an isolated pair of neutral Sr and Xe atoms (lowest electronic state found, the interaction energy over the bare nuclei's repulsion) was studied in scalar-relativistic r2SCAN (remark: not checked against measurements), where its screening function Φ(R = 0.35 Å) equals 0.0958, its screening function Φ(R = 0.4 Å) equals 0.0751, its screening function Φ(R = 0.45 Å) equals 0.0603, its screening function Φ(R = 0.5 Å) equals 0.0497, its screening function Φ(R = 0.6 Å) equals 0.0349 and its screening function Φ(R = 0.7 Å) equals 0.0242.
the P–Rb pair (neutral atoms, isolated) (lowest electronic state found, interaction energy divided by the bare nuclear Coulomb repulsion) was studied in scalar-relativistic r2SCAN (remark: not checked against measurements), where its screening function Φ(R = 0.2 Å) equals 0.259, its screening function Φ(R = 0.25 Å) equals 0.200, its screening function Φ(R = 0.3 Å) equals 0.156, its screening function Φ(R = 0.35 Å) equals 0.125, its screening function Φ(R = 0.4 Å) equals 0.103 and its screening function Φ(R = 0.45 Å) equals 0.0856.
the Cu–Xe pair (neutral atoms, isolated) (lowest electronic state found, interaction energy divided by the bare nuclear Coulomb repulsion) was studied in scalar-relativistic r2SCAN (remark: not checked against measurements), where its screening function Φ(R = 0.3 Å) equals 0.126, its screening function Φ(R = 0.35 Å) equals 0.0988, its screening function Φ(R = 0.4 Å) equals 0.0794, its screening function Φ(R = 0.45 Å) equals 0.0632, its screening function Φ(R = 0.5 Å) equals 0.0502 and its screening function Φ(R = 0.6 Å) equals 0.0330.
the Ar–Nb pair (neutral atoms, isolated) (lowest electronic state found, interaction energy divided by the bare nuclear Coulomb repulsion) was studied in scalar-relativistic r2SCAN (remark: not checked against measurements), where its screening function Φ(R = 1.2 Å) equals 0.00652, its screening function Φ(R = 1.3 Å) equals 0.00483, its screening function Φ(R = 1.4 Å) equals 0.00357, its screening function Φ(R = 1.5 Å) equals 0.00262, its screening function Φ(R = 1.6 Å) equals 0.00190 and its screening function Φ(R = 1.8 Å) equals 0.000942.
the S–Rb pair (neutral atoms, isolated) (lowest electronic state found, interaction energy divided by the bare nuclear Coulomb repulsion) was studied in scalar-relativistic r2SCAN (remark: not checked against measurements), where its screening function Φ(R = 0.2 Å) equals 0.257, its screening function Φ(R = 0.25 Å) equals 0.197, its screening function Φ(R = 0.3 Å) equals 0.154, its screening function Φ(R = 0.35 Å) equals 0.124, its screening function Φ(R = 0.4 Å) equals 0.102 and its screening function Φ(R = 0.45 Å) equals 0.0846.
an isolated pair of neutral Ni and Ta atoms (lowest electronic state found, the interaction energy over the bare nuclei's repulsion) was studied in scalar-relativistic r2SCAN (remark: not checked against measurements; lacks spin-orbit coupling, which matters here), where its screening function Φ(R = 1.6 Å) equals 0.000142, its screening function Φ(R = 1.8 Å) equals -8.51e-05 and its screening function Φ(R = 2 Å) equals -0.000180.
the As–La pair (neutral atoms, isolated) (lowest electronic state found, interaction energy divided by the bare nuclear Coulomb repulsion) was studied in scalar-relativistic r2SCAN (remark: not checked against measurements; r2SCAN's free La atom has a configuration that isn't the lowest in CCSD(T)), where its screening function Φ(R = 1.1 Å) equals 0.00580, its screening function Φ(R = 1.2 Å) equals 0.00428, its screening function Φ(R = 1.3 Å) equals 0.00312, its screening function Φ(R = 1.4 Å) equals 0.00223, its screening function Φ(R = 1.5 Å) equals 0.00156 and its screening function Φ(R = 1.6 Å) equals 0.00105.
the B–Fe pair (neutral atoms, isolated) (lowest electronic state found, interaction energy divided by the bare nuclear Coulomb repulsion) was studied in scalar-relativistic r2SCAN (remark: not checked against measurements), where its screening function Φ(R = 0.35 Å) equals 0.142, its screening function Φ(R = 0.4 Å) equals 0.115, its screening function Φ(R = 0.45 Å) equals 0.0950, its screening function Φ(R = 0.5 Å) equals 0.0780, its screening function Φ(R = 0.6 Å) equals 0.0509 and its screening function Φ(R = 0.7 Å) equals 0.0324.